Compound	Symmetry	Theory	Remark	Magnetic moment per atom [μB/atom]
La2Cu4O7	C2/m, #12	r2SCAN+rVV10	-	0.00
Sm2Mo2C3	C2/m, #12	DFT (r2SCAN)	4f moments left out	0.00
Y2PtI2	P-3m1, #164	r2SCAN+rVV10	-	0.00
Li5Co3H12	Im-3m	DFT-PBE	-	0.00